- TaW2Mo8 (#12): HISS theoretical band gap 0.00 eV
- Ag2In4AsPTe4 (#21): PET-OMAD-S (machine-learned potential) bulk modulus 47 GPa